CrMgF4 (C2/c, #15), at T = 300 K; r²SCAN+U; phononic part of the thermal conductivity: 4.4 W/mK; lattice thermal conductivity κ_pure of isotopically pure material: 4.4 W/mK; lattice thermal conductivity including grain-boundary scattering (100 nm grains): 3.5 W/mK; lattice thermal diffusivity αL: 1.5 mm²/s; volumetric heat capacity at constant volume: 2.90 MJ/(m³ K); heat-capacity-weighted anharmonic phonon linewidth as a percentage of frequency: 2.5
IrSnSe (P2_1/c, #14), at T = 600 K; r²SCAN; lattice thermal conductivity along the a axis: 6.9 W/mK; lattice thermal conductivity along [010]: 6.8 W/mK; lattice thermal conductivity along the c axis: 6.8 W/mK
CuYCaSe3 (Cmcm, #63), free holes; r²SCAN with spin–orbit coupling; maximum S²σ/τ at 300 K for abs(S) ≥ 100 μV/K: 6.4 ×10¹⁰ W/(m K² s)
PdMgSr3O6 (R-3c, #167); r²SCAN; Pd–O nearest-neighbor distance: 2.02 angstrom; Mg–O nearest-neighbor distance: 2.16 angstrom; Sr–O nearest-neighbor distance: 2.48 angstrom